[sX-LDA] rock-salt BaO (Fm-3m), +1.5% shear strain between [001] and [110] (remark: doubtful): mean electron effective mass = 0.48 electron masses [experimental value: unstrained BaO (phase not stated): electron mass = 0.59 m_e (600 K, Hall mobility)]